Relaxed structures from a DFT study of these cases:
- F on N's site with added H near the interface of Al2O3 on GaN(0001)
- F on N's site near the interface of Al2O3 on GaN(0001)

They can include metastable forms and reference structures, such as a clean host or a free molecule. Learned potentials proposed many of the starting structures, and made any amorphous part.

A periodic cell (Al52FGa75H5N74O79, charge +2, net moment 1 μB), relaxed in r2SCAN:
286
Lattice="11.4785 0 0 -0.4415 11.47 0 -0.3313 -0.3754 23.6772" pbc="T T T"
N 2.528 3.986 0.038
N 10.945 4.744 0.029
N 7.814 5.473 0.01
N 8.723 2.459 0.1
N 6.915 8.549 0.128
N 6.524 0.168 0.223
N 0.333 1.676 0.169
N 4.749 6.252 0.157
N 1.707 7.031 0.201
N 3.887 9.36 0.167
N 9.138 10.923 0.245
N 10.022 7.824 0.401
Ga 5.146 1.48 0.659
Ga 2.155 2.186 0.672
Ga 10.468 2.983 0.732
Ga 7.323 3.716 0.662
Ga 4.301 4.456 0.729
Ga 1.204 5.193 0.708
Ga 9.539 5.862 0.695
Ga 0.431 8.391 0.679
Ga 2.55 10.639 0.723
Ga 8.276 0.746 0.837
Ga 6.543 6.741 0.76
Ga 3.51 7.569 0.778
Ga 8.574 9.181 0.804
Ga 5.635 9.836 0.814
Ga 10.952 11.34 0.771
Ga 10.035 7.784 2.579
N 5.177 1.436 2.656
N 2.103 2.192 2.654
N 10.493 2.958 2.696
N 7.384 3.724 2.668
N 4.296 4.489 2.703
N 1.204 5.228 2.676
N 9.596 5.95 2.677
N 6.525 6.784 2.724
N 3.434 7.558 2.743
N 0.379 8.346 2.653
N 2.533 10.614 2.696
N 10.944 11.361 2.72
N 8.281 0.681 2.766
N 8.691 9.108 2.751
N 5.64 9.846 2.754
Ga 1.657 7.014 3.111
Ga 3.428 0.933 3.331
Ga 0.346 1.69 3.34
Ga 5.628 3.208 3.326
Ga 2.545 3.961 3.326
Ga 6.499 0.182 3.362
Ga 8.714 2.476 3.356
Ga 10.931 4.723 3.368
Ga 7.822 5.489 3.354
Ga 4.761 6.26 3.36
Ga 6.943 8.559 3.404
Ga 3.864 9.363 3.373
Ga 0.791 10.116 3.372
Ga 9.175 10.885 3.394
H 10.107 7.859 4.571
F 1.077 6.863 5.029
N 6.516 0.187 5.311
N 3.42 0.931 5.292
N 0.342 1.684 5.304
N 8.719 2.46 5.313
N 5.628 3.229 5.288
N 2.533 3.985 5.295
N 10.904 4.707 5.329
N 7.854 5.514 5.304
N 4.77 6.294 5.31
N 6.962 8.59 5.344
N 3.883 9.377 5.318
N 0.787 10.099 5.322
N 9.18 10.875 5.341
N 10.044 7.82 5.578
Ga 4.313 4.508 5.935
Ga 11.378 -0.074 6.001
Ga 8.276 0.683 5.969
Ga 5.184 1.449 5.95
Ga 2.104 2.173 5.974
Ga 10.472 2.917 5.984
Ga 7.391 3.73 5.955
Ga 9.589 5.963 6.023
Ga 6.544 6.795 5.966
Ga 3.496 7.602 6.013
Ga 8.678 9.141 6.043
Ga 5.642 9.886 5.973
Ga 2.558 10.63 5.984
Ga 1.156 5.054 6.055
Ga 0.301 8.456 6.127
N -0.071 -0.105 7.949
N 8.298 0.667 7.916
N 5.175 1.448 7.892
N 2.095 2.201 7.928
N 10.519 2.946 7.938
N 7.415 3.738 7.901
N 4.315 4.513 7.871
N 9.607 6.008 7.949
N 6.554 6.813 7.903
N 5.639 9.884 7.913
N 2.531 10.627 7.925
N 1.214 5.261 7.957
N 3.46 7.581 7.951
N 0.36 8.31 8.003
N 8.76 9.097 7.967
Ga 5.637 3.228 8.513
Ga 4.792 6.289 8.52
Ga 6.515 0.208 8.57
Ga 3.427 0.933 8.592
Ga 0.348 1.665 8.643
Ga 8.734 2.448 8.557
Ga 2.588 3.968 8.563
Ga 10.891 4.733 8.621
Ga 7.836 5.518 8.59
Ga 1.709 7.052 8.603
Ga 10.049 7.778 8.634
Ga 6.97 8.616 8.556
Ga 3.875 9.383 8.573
Ga 9.195 10.888 8.616
Ga 0.803 10.106 8.667
N 5.634 3.251 10.434
N 4.792 6.317 10.43
N 6.49 0.256 10.51
N 3.399 0.923 10.539
N 8.744 2.452 10.487
N 2.605 3.976 10.506
N 7.817 5.53 10.54
N 6.989 8.666 10.476
N 3.857 9.385 10.499
N 0.345 1.633 10.626
N 10.882 4.739 10.571
N 1.707 7.026 10.568
N 10.069 7.752 10.565
N 0.802 10.023 10.607
N 9.222 10.891 10.551
Ga 1.231 5.214 11.023
Ga 7.394 3.714 11.066
Ga 4.385 4.553 11.083
Ga 6.517 6.866 11.108
Ga 3.503 7.593 11.1
Ga 8.774 9.116 11.125
Ga 5.638 9.932 11.084
Ga 8.278 0.673 11.202
Ga 5.143 1.521 11.18
Ga 2.123 2.209 11.204
Ga 10.477 2.922 11.165
Ga 2.542 10.615 11.237
Ga 9.538 6.016 11.304
Ga 0.344 8.234 11.275
Ga -0.509 11.277 11.336
H 8.306 0.614 12.733
O 1.102 5.032 12.843
O 7.319 3.354 12.88
O 4.802 4.785 12.914
O 6.599 7.39 12.864
O 3.911 7.526 12.893
O 9.086 8.973 12.947
O 5.347 10.023 12.89
O 4.764 1.948 12.951
O 1.834 2.45 13.029
O 10.4 3.007 13.094
O 9.044 6.133 13.149
O -0.243 10.728 13.125
O 2.558 10.829 13.106
O 0.229 7.852 13.163
Al 8.158 7.68 13.694
Al 5.61 3.308 13.754
Al 0.523 3.591 13.795
Al 5.313 8.412 13.821
Al 8.73 2.91 13.905
Al 4.067 6.078 13.908
Al 0.857 6.389 13.945
Al 4.168 10.923 13.953
Al 10.581 9.216 14.097
Al 1.145 11.119 14.35
Al 2.871 2.385 14.489
O 2.462 6.19 14.731
O 8.667 1.336 14.763
O -0.266 5.247 14.843
Al 9.361 5.737 14.924
O 6.972 8.637 14.87
O 5.553 0.495 15.014
O 4.128 3.594 14.986
O 4.272 9.445 14.978
O 5.086 6.866 15.087
O 9.631 7.627 15.117
O 3.075 0.733 15.206
O 0.454 0.765 15.244
O 6.663 2.99 15.229
O 8.972 4.035 15.194
O 0.707 9.574 15.232
O 9.453 10.271 15.245
O 1.391 3.141 15.337
Al 10.172 0.531 15.394
Al 7.038 1.189 15.598
O 7.553 5.97 15.696
Al 7.964 9.665 15.951
Al 6.505 7.339 16.145
Al 7.45 4.244 16.289
Al 4.511 0.863 16.498
Al 2.494 6.539 16.458
Al 0.654 2.045 16.644
Al -0.084 5.18 16.639
O 7.247 11.108 16.571
Al 4.317 3.972 16.712
Al 4.107 9.2 16.667
O 10.338 1.586 16.809
O 0.772 6.704 16.759
O 2.665 8.232 16.856
Al 0.958 8.929 16.862
O 9.783 5.84 17.003
Al 9.585 7.617 17.028
O 7.959 8.308 17.112
O 6.15 1.471 17.214
O 3.8 2.378 17.273
O 5.893 4.542 17.353
O 3.18 5.221 17.403
O 5.346 8.084 17.367
O 10.734 8.894 17.437
O 0.14 3.696 17.529
O 3.997 10.782 17.474
O 8.483 3.854 17.786
Al 9.48 2.461 18.034
Al 7.114 0.368 18.081
O 1.507 1.449 18.154
O 1.527 9.818 18.445
Al 9.053 5.374 18.722
O 8.479 1.168 18.755
Al 3.287 2.316 18.96
O 9.672 7.204 19.04
Al 5.058 7.68 19.064
Al 10.276 9.342 19.092
Al 1.539 -0.031 19.162
Al 5.868 4.638 19.173
O 5.907 10.785 19.261
O -0.632 11.055 19.266
Al 0.327 3.463 19.364
O 2.159 3.685 19.402
Al 2.894 5.344 19.36
O 4.618 6.013 19.413
O 1.609 6.65 19.43
O 3.738 8.816 19.45
O 8.698 10.128 19.424
Al 4.094 10.655 19.363
O 10.535 2.231 19.463
O 3.388 0.593 19.59
O 10.662 4.941 19.59
Al 1.924 8.454 19.633
Al 9.868 0.526 19.675
O 4.815 3.255 19.657
O 7.501 5.226 19.705
Al -0.239 6.696 19.87
O 6.492 8.079 19.944
Al 7.112 9.672 19.857
O 0.081 8.537 20.096
O 1.57 -0.283 21.11
O 6.709 2.045 21.345
O 0.53 3.566 21.298
O 3.003 5.17 21.304
O 3.973 10.624 21.328
O 9.333 0.651 21.406
O 3.411 2.275 21.538
Al 5.227 2.921 21.52
O 5.775 4.756 21.525
O 2.019 8.635 21.462
Al 3.155 0.453 21.648
O 8.913 3.85 21.56
Al 7.564 5.123 21.616
O 10.78 6.354 21.622
O 7.22 9.753 21.636
O 4.811 7.631 21.738
Al 0.463 9.599 21.721
Al 2.233 3.63 21.804
Al 10.584 4.506 21.775
O 8.008 6.913 21.763
O 10.009 9.243 21.804
Al 8.324 2.129 21.885
Al 6.606 8.063 21.862
Al 4.459 5.887 21.963
Al 3.65 8.998 21.975
Al 8.749 10.488 22.094
Al 9.599 7.527 22.199
H -0.017 1.285 22.824
H 6.226 -0.235 22.878
H 1.418 6.662 22.857
N 3.086 0.509 23.636
N 5.244 2.854 23.645
N 0.47 9.748 23.669

A periodic cell (Al52FGa75H5N74O79, charge +1), relaxed in r2SCAN:
286
Lattice="11.4785 0 0 -0.4415 11.47 0 -0.3313 -0.3754 23.6772" pbc="T T T"
N 7.861 5.503 0.034
N 0.786 10.123 0.003
N 8.74 2.468 0.106
N 2.528 4.01 0.071
N 10.949 4.799 0.109
N 6.951 8.563 0.144
N 6.537 0.181 0.227
N 0.332 1.709 0.181
N 4.754 6.265 0.151
N 3.902 9.38 0.171
N 1.678 7.078 0.251
N 10.016 7.843 0.258
N 9.148 10.901 0.274
Ga 5.157 1.491 0.664
Ga 2.158 2.198 0.688
Ga 7.353 3.745 0.665
Ga 4.315 4.471 0.737
Ga 0.302 8.402 0.744
Ga 2.539 10.636 0.725
Ga 8.296 0.745 0.841
Ga 10.47 3.026 0.761
Ga 1.22 5.234 0.763
Ga 9.573 6.015 0.785
Ga 6.56 6.756 0.757
Ga 3.507 7.587 0.766
Ga 5.663 9.84 0.816
Ga 10.955 11.362 0.777
Ga 8.669 9.099 0.866
N 5.184 1.446 2.659
N 2.113 2.205 2.662
N 10.508 3.002 2.721
N 7.4 3.739 2.671
N 4.312 4.49 2.706
N 1.24 5.279 2.741
N 9.624 6.029 2.746
N 6.536 6.792 2.722
N 3.453 7.566 2.725
N 0.305 8.39 2.673
N 2.534 10.619 2.701
N 10.941 11.403 2.724
N 8.283 0.708 2.772
N 8.708 9.109 2.794
N 5.636 9.86 2.76
Ga 1.647 7.105 3.066
Ga 3.434 0.935 3.332
Ga 0.352 1.718 3.349
Ga 5.649 3.214 3.326
Ga 4.776 6.264 3.338
Ga 6.505 0.191 3.36
Ga 8.731 2.498 3.363
Ga 2.565 3.967 3.354
Ga 10.953 4.772 3.391
Ga 7.85 5.504 3.351
Ga 10.041 7.824 3.354
Ga 6.947 8.575 3.392
Ga 3.862 9.358 3.369
Ga 0.779 10.146 3.376
Ga 9.172 10.901 3.385
F 1.464 7.657 4.92
N 6.518 0.17 5.311
N 3.444 0.888 5.295
N 0.347 1.726 5.312
N 8.759 2.48 5.323
N 5.667 3.208 5.29
N 2.586 3.878 5.306
N 7.895 5.51 5.308
N 4.821 6.252 5.292
N 10.033 7.828 5.317
N 6.951 8.583 5.338
N 3.847 9.298 5.33
N 0.751 10.198 5.332
N 9.176 10.892 5.338
N 11.016 4.792 5.355
Ga 5.194 1.436 5.949
Ga 4.336 4.468 5.927
Ga 6.579 6.779 5.949
Ga 11.358 -0.015 5.998
Ga 8.283 0.691 5.96
Ga 2.126 2.13 5.979
Ga 10.515 2.982 5.988
Ga 7.422 3.736 5.954
Ga 9.644 6.033 5.98
H 2.358 6.288 6.038
Ga 3.581 7.516 6.032
Ga 0.148 8.546 6.038
Ga 8.701 9.114 5.97
Ga 5.627 9.866 5.962
Ga 2.543 10.602 5.981
Ga 1.295 5.063 6.111
N 8.295 0.663 7.91
N 5.178 1.441 7.894
N 2.103 2.177 7.94
N 10.52 2.944 7.945
N 7.422 3.734 7.902
N 4.315 4.5 7.871
N 9.619 6.013 7.923
N 6.551 6.804 7.892
N 3.45 7.575 7.945
N 0.36 8.298 7.917
N 8.772 9.084 7.917
N 5.636 9.874 7.905
N 2.537 10.613 7.925
N -0.074 -0.1 7.951
N 1.206 5.202 8.046
Ga 8.739 2.441 8.55
Ga 5.644 3.223 8.509
Ga 4.79 6.275 8.516
Ga 6.981 8.608 8.523
Ga 6.517 0.196 8.56
Ga 3.432 0.916 8.595
Ga 0.353 1.663 8.647
Ga 2.596 3.938 8.59
Ga 10.886 4.727 8.627
Ga 7.849 5.519 8.567
Ga 1.689 7.025 8.577
Ga 10.061 7.775 8.602
Ga 3.875 9.369 8.569
Ga 0.8 10.088 8.631
Ga 9.193 10.876 8.585
N 5.64 3.247 10.43
N 4.789 6.309 10.426
N 6.994 8.658 10.449
N 6.493 0.241 10.502
N 3.405 0.915 10.545
N 8.745 2.442 10.484
N 2.614 3.959 10.534
N 7.821 5.528 10.524
N 10.076 7.748 10.542
N 3.859 9.37 10.496
N 9.221 10.88 10.525
N 0.352 1.63 10.636
N 10.872 4.734 10.585
N 1.699 7.022 10.554
N 0.805 10.011 10.581
Ga 1.23 5.205 11.013
Ga 7.399 3.712 11.056
Ga 4.39 4.545 11.091
Ga 6.518 6.862 11.084
Ga 3.494 7.579 11.094
Ga 8.777 9.106 11.1
Ga 5.641 9.917 11.073
Ga 8.283 0.66 11.186
Ga 5.155 1.514 11.173
Ga 2.132 2.197 11.23
Ga 10.476 2.915 11.165
Ga 2.543 10.605 11.223
Ga 9.536 6.015 11.295
Ga 0.345 8.229 11.264
Ga -0.51 11.265 11.307
H 8.316 0.595 12.717
O 1.112 5.03 12.843
O 6.588 7.391 12.84
O 4.798 1.939 12.94
O 7.322 3.367 12.876
O 4.788 4.782 12.922
O 3.882 7.504 12.893
O 9.08 8.963 12.923
O 5.341 9.998 12.883
O 1.831 2.45 13.06
O 10.395 3 13.092
O 9.032 6.134 13.139
O -0.244 10.711 13.095
O 2.559 10.839 13.097
O 0.23 7.854 13.162
Al 5.607 3.309 13.748
Al 8.144 7.679 13.674
Al 0.506 3.597 13.801
Al 5.296 8.384 13.814
Al 8.726 2.905 13.896
Al 4.032 6.064 13.926
Al 0.844 6.382 13.943
Al 4.171 10.898 13.941
Al 10.572 9.207 14.078
Al 1.133 11.149 14.313
Al 2.834 2.409 14.545
O 8.65 1.332 14.752
O -0.289 5.237 14.826
O 2.431 6.201 14.767
Al 9.341 5.739 14.918
O 6.966 8.628 14.858
O 5.532 0.477 15.012
O 4.115 3.607 14.992
O 4.248 9.423 14.973
O 5.085 6.862 15.066
O 9.65 7.629 15.102
O 0.414 0.791 15.178
O 3.038 0.751 15.225
O 6.651 2.984 15.227
O 8.979 4.021 15.191
O 0.71 9.631 15.231
O 9.44 10.25 15.219
Al 10.141 0.507 15.373
O 1.353 3.158 15.371
Al 7.021 1.179 15.593
O 7.532 5.95 15.651
Al 7.956 9.649 15.948
Al 6.502 7.324 16.131
Al 7.459 4.23 16.29
Al 4.496 0.848 16.499
Al 2.421 6.502 16.513
Al 0.617 1.983 16.639
Al -0.157 5.071 16.631
O 7.251 11.103 16.563
Al 4.341 3.974 16.722
Al 4.069 9.167 16.662
O 10.32 1.449 16.845
O 0.744 6.507 16.899
O 2.585 8.226 16.852
Al 0.975 9.109 16.889
O 9.732 5.832 16.964
Al 9.619 7.617 17.019
O 7.969 8.278 17.087
O 6.14 1.452 17.207
O 3.807 2.379 17.271
O 5.917 4.539 17.363
O 3.226 5.222 17.419
O 5.325 8.062 17.351
O 10.765 8.909 17.434
O -0.017 3.565 17.515
O 3.973 10.762 17.459
O 8.496 3.83 17.776
Al 9.552 2.469 18.029
Al 7.139 0.382 18.081
O 1.506 1.41 18.121
O 1.554 9.869 18.471
Al 9.055 5.369 18.697
O 8.485 1.202 18.764
Al 3.287 2.328 18.956
O 9.692 7.231 19.008
Al 5.065 7.686 19.062
Al 10.26 9.315 19.111
Al 1.525 -0.009 19.202
Al 5.886 4.644 19.188
O 5.899 10.808 19.252
O -0.637 11.03 19.305
Al 0.304 3.474 19.385
O 2.128 3.685 19.357
Al 2.92 5.33 19.37
O 4.642 6.02 19.431
O 3.742 8.824 19.431
O 8.672 10.134 19.353
Al 4.086 10.667 19.354
O 10.556 2.205 19.505
O 10.696 4.964 19.468
O 1.668 6.653 19.457
O 3.392 0.617 19.597
Al 1.938 8.457 19.642
Al 9.855 0.511 19.676
O 4.801 3.279 19.662
O 7.526 5.216 19.701
Al -0.198 6.677 19.812
O 6.49 8.105 19.935
Al 7.103 9.698 19.86
O 0.109 8.518 20.073
O 1.575 -0.26 21.127
O 6.725 2.084 21.343
O 0.53 3.624 21.314
O 3.033 5.148 21.301
O 3.977 10.638 21.321
O 9.319 0.639 21.411
Al 5.235 2.942 21.539
O 5.801 4.769 21.529
O 2.03 8.665 21.465
O 3.406 2.295 21.554
O 8.953 3.864 21.576
Al 7.593 5.135 21.635
O 10.782 6.334 21.557
O 7.229 9.768 21.633
Al 3.163 0.47 21.663
O 8.001 6.923 21.714
O 4.82 7.649 21.74
O 10.012 9.273 21.726
Al 0.465 9.612 21.734
Al 2.232 3.647 21.85
Al 8.343 2.139 21.89
Al 10.599 4.53 21.89
Al 6.619 8.078 21.877
Al 4.477 5.9 21.959
Al 3.66 9.017 21.987
Al 9.607 7.536 22.108
Al 8.753 10.488 22.13
H -0.024 1.319 22.837
H 6.241 -0.225 22.883
H 1.351 6.713 22.906
N 3.09 0.519 23.646
N 5.261 2.87 23.648

A periodic cell (Al52FGa75H5N74O79, charge +3), relaxed in r2SCAN:
286
Lattice="11.4785 0 0 -0.4415 11.47 0 -0.3313 -0.3754 23.6772" pbc="T T T"
N 2.528 3.998 0.048
N 7.85 5.492 0.034
N 0.794 10.099 0.021
N 8.732 2.459 0.098
N 10.941 4.78 0.08
N 6.953 8.552 0.146
N 6.535 0.173 0.216
N 0.335 1.689 0.171
N 4.753 6.257 0.156
N 3.903 9.369 0.165
N 1.686 7.059 0.262
N 10.03 7.834 0.3
N 9.149 10.897 0.27
Ga 5.156 1.483 0.642
Ga 7.345 3.732 0.645
Ga 2.16 2.191 0.661
Ga 10.467 3.005 0.723
Ga 4.31 4.459 0.715
Ga 1.21 5.208 0.719
Ga 9.566 5.984 0.75
Ga 6.557 6.744 0.743
Ga 2.546 10.632 0.706
Ga 8.292 0.738 0.82
Ga 3.513 7.581 0.751
Ga 0.331 8.38 0.753
Ga 8.663 9.103 0.84
Ga 5.665 9.835 0.791
Ga 10.96 11.345 0.761
N 5.184 1.438 2.65
N 2.11 2.201 2.654
N 10.5 2.967 2.697
N 7.393 3.726 2.665
N 4.301 4.488 2.7
N 1.217 5.25 2.725
N 9.609 6.006 2.727
N 6.53 6.784 2.723
N 3.455 7.567 2.739
N 0.352 8.34 2.741
N 5.644 9.856 2.746
N 2.538 10.621 2.693
N 10.953 11.373 2.722
N 8.285 0.692 2.761
N 8.705 9.108 2.791
Ga 1.684 7.041 3.049
Ga 10.022 7.816 3.212
Ga 6.506 0.19 3.337
Ga 3.436 0.939 3.311
Ga 0.355 1.699 3.324
Ga 8.72 2.483 3.337
Ga 5.639 3.208 3.305
Ga 2.556 3.962 3.323
Ga 10.923 4.728 3.341
Ga 7.834 5.487 3.328
Ga 4.772 6.253 3.321
Ga 3.87 9.374 3.331
Ga 6.939 8.565 3.361
Ga 0.8 10.13 3.36
Ga 9.178 10.899 3.356
H 10.997 6.948 4.902
N 10.288 7.613 5.241
N 6.524 0.178 5.298
N 3.433 0.926 5.282
N 0.355 1.697 5.297
N 8.738 2.463 5.305
N 5.636 3.218 5.277
N 2.546 3.976 5.299
N 10.935 4.737 5.324
N 7.841 5.496 5.296
N 4.76 6.275 5.289
N 6.961 8.567 5.322
N 3.86 9.356 5.298
N 0.8 10.132 5.322
N 9.203 10.872 5.322
F 1.693 7.055 5.357
Ga 5.191 1.445 5.942
Ga 7.389 3.711 5.95
Ga 4.324 4.481 5.933
Ga 11.391 -0.042 5.999
Ga 8.278 0.697 5.957
Ga 2.12 2.161 5.973
Ga 10.489 2.918 5.979
Ga 9.547 5.91 6.04
Ga 6.55 6.767 5.955
Ga 3.653 7.621 6.015
Ga 8.585 9.23 6.026
Ga 5.632 9.895 5.954
Ga 2.564 10.646 5.986
Ga 1.169 4.99 6.087
Ga 0.23 8.561 6.137
N -0.064 -0.107 7.941
N 8.303 0.649 7.9
N 5.181 1.435 7.882
N 2.1 2.191 7.925
N 10.523 2.94 7.93
N 7.419 3.724 7.893
N 4.316 4.499 7.864
N 9.6 6 7.941
N 6.542 6.798 7.886
N 3.426 7.561 7.888
N 8.781 9.066 7.901
N 5.637 9.864 7.889
N 2.536 10.618 7.919
N 1.215 5.246 7.963
N 0.35 8.312 7.975
Ga 5.642 3.213 8.513
Ga 4.779 6.271 8.516
Ga 6.967 8.594 8.539
Ga 6.518 0.194 8.563
Ga 3.435 0.926 8.597
Ga 8.739 2.435 8.555
Ga 2.597 3.95 8.577
Ga 10.888 4.719 8.63
Ga 7.824 5.502 8.595
Ga 1.689 7.038 8.597
Ga 10.054 7.757 8.631
Ga 3.87 9.371 8.566
Ga 9.208 10.882 8.604
Ga 0.355 1.663 8.651
Ga 0.809 10.109 8.674
N 5.637 3.242 10.425
N 4.786 6.312 10.415
N 6.996 8.656 10.448
N 6.494 0.24 10.494
N 3.404 0.912 10.535
N 8.749 2.437 10.479
N 2.608 3.966 10.51
N 7.816 5.521 10.534
N 1.703 7.02 10.546
N 10.071 7.742 10.549
N 3.859 9.366 10.48
N 9.226 10.872 10.527
N 0.35 1.624 10.626
N 10.881 4.732 10.569
N 0.806 10.011 10.599
Ga 1.233 5.205 11.027
Ga 7.397 3.7 11.065
Ga 4.39 4.542 11.089
Ga 6.515 6.858 11.102
Ga 3.498 7.581 11.104
Ga 8.775 9.103 11.123
Ga 5.64 9.919 11.08
Ga 8.282 0.657 11.193
Ga 5.153 1.509 11.177
Ga 2.131 2.196 11.219
Ga 10.479 2.911 11.173
Ga 2.548 10.603 11.235
Ga 9.536 6.008 11.312
Ga 0.344 8.226 11.281
Ga -0.507 11.265 11.336
H 8.316 0.575 12.721
O 1.112 5.033 12.842
O 6.599 7.4 12.844
O 4.781 1.935 12.937
O 7.326 3.342 12.871
O 4.809 4.78 12.908
O 3.902 7.511 12.887
O 9.088 8.96 12.933
O 5.331 10.016 12.878
O 1.838 2.45 13.035
O 10.403 3.005 13.088
O 9.042 6.127 13.142
O -0.244 10.713 13.113
O 2.555 10.82 13.092
O 0.235 7.841 13.153
Al 8.154 7.675 13.695
Al 5.613 3.296 13.753
Al 0.521 3.596 13.806
Al 5.307 8.408 13.824
Al 8.731 2.904 13.908
Al 4.064 6.067 13.915
Al 0.863 6.384 13.956
Al 4.159 10.926 13.956
Al 10.577 9.203 14.104
Al 1.143 11.114 14.343
Al 2.861 2.382 14.509
O 8.673 1.325 14.749
O 2.465 6.184 14.743
O -0.263 5.232 14.836
Al 9.363 5.736 14.928
O 6.972 8.637 14.86
O 5.561 0.489 15.009
O 4.133 3.589 14.978
O 4.264 9.443 14.974
O 5.095 6.869 15.07
O 9.644 7.628 15.103
O 3.084 0.717 15.189
O 0.452 0.761 15.232
O 6.675 2.983 15.219
O 8.982 4.029 15.19
O 0.708 9.572 15.226
O 9.451 10.261 15.233
O 1.389 3.133 15.343
Al 10.17 0.519 15.393
Al 7.047 1.181 15.597
O 7.551 5.965 15.664
Al 7.964 9.66 15.951
Al 6.511 7.334 16.14
Al 7.459 4.24 16.282
Al 4.523 0.853 16.498
Al 2.479 6.525 16.477
Al 0.647 2.027 16.65
Al -0.098 5.151 16.64
O 7.26 11.11 16.572
Al 4.327 3.967 16.709
Al 4.101 9.191 16.665
O 10.335 1.553 16.818
O 0.764 6.662 16.778
O 2.652 8.227 16.853
Al 0.965 8.965 16.87
O 9.77 5.838 16.977
Al 9.599 7.618 17.031
O 7.963 8.292 17.095
O 6.156 1.467 17.21
O 3.804 2.37 17.259
O 5.904 4.541 17.342
O 3.194 5.21 17.407
O 5.343 8.075 17.359
O 10.743 8.903 17.434
O 0.122 3.66 17.522
O 3.997 10.775 17.471
O 8.491 3.847 17.776
Al 9.494 2.458 18.038
Al 7.126 0.373 18.085
O 1.524 1.433 18.145
O 1.541 9.824 18.45
Al 9.056 5.37 18.709
O 8.481 1.178 18.768
Al 3.27 2.309 18.941
O 9.681 7.208 19.023
Al 5.068 7.681 19.062
Al 10.279 9.337 19.099
Al 1.542 -0.035 19.174
Al 5.878 4.636 19.163
O 5.909 10.793 19.262
O -0.626 11.048 19.279
Al 0.316 3.472 19.372
O 2.15 3.678 19.408
Al 2.911 5.333 19.363
O 4.634 6.013 19.419
O 1.635 6.644 19.424
O 8.695 10.131 19.396
Al 4.099 10.657 19.363
O 10.546 2.222 19.473
O 10.677 4.949 19.531
O 3.746 8.816 19.457
O 3.391 0.597 19.599
O 4.807 3.265 19.65
Al 1.933 8.448 19.637
Al 9.87 0.517 19.679
O 7.511 5.214 19.7
Al -0.217 6.682 19.84
O 6.497 8.09 19.942
Al 7.116 9.683 19.861
O 0.096 8.521 20.086
O 1.577 -0.289 21.124
O 6.716 2.056 21.344
O 0.523 3.588 21.313
O 3.018 5.167 21.305
O 3.983 10.629 21.331
O 9.336 0.644 21.415
Al 5.231 2.928 21.507
O 5.792 4.755 21.537
O 2.026 8.631 21.47
Al 3.163 0.457 21.643
O 3.416 2.282 21.553
O 8.933 3.854 21.57
Al 7.582 5.126 21.615
O 10.796 6.34 21.588
O 7.232 9.757 21.64
O 8.012 6.912 21.735
Al 0.467 9.59 21.732
Al 2.234 3.637 21.801
Al 10.59 4.519 21.832
O 4.829 7.636 21.75
O 10.023 9.264 21.766
Al 8.335 2.13 21.876
Al 6.624 8.066 21.867
Al 4.475 5.891 21.953
Al 3.661 9.001 21.966
Al 9.614 7.532 22.132
Al 8.758 10.484 22.115
H -0.017 1.295 22.826
H 6.239 -0.229 22.871
H 1.356 6.709 22.915
N 3.089 0.51 23.639
N 5.258 2.86 23.65
